Simulation summary

F on C's site in 3C-SiC (space group F-43m) (charge +2, 1 unpaired electron) was studied in HSE06 hybrid DFT (remark: from a small supercell, whose images affect the defect strongly; rough, as an atom is too loosely held to be harmonic), where its bond-stretching force constant k between F and its nearest Si neighbor equals 1.3 eV/Å² and its bond-stretching force constant between fluorine and each of its 2nd to 4th closest silicon atoms equals -1.7 eV/Å².